| Compound | Symmetry | System | Method | Result |
|---|---|---|---|---|
| Na2TiWO6 | R3, rhombohedral | - | DFT (PBEsol) | computed VBM–CBM gap 2.2 eV |
| In4Te2SeS | P3m1 | P3m1 order with 0% unlike pairs | PBE+D3(BJ) | total energy with respect to the P3m1 configuration with 25% unlike-atom pairs -1.309 meV/atom |